When VAu3S3Te in R3m is calculated with r2SCAN (remark: doubtful), the m_e* is 1.82 m_0.

We ran PBEsol on Zn8SSe2Te5 in Pmm2 and found that its m_e* is 0.09 m_0.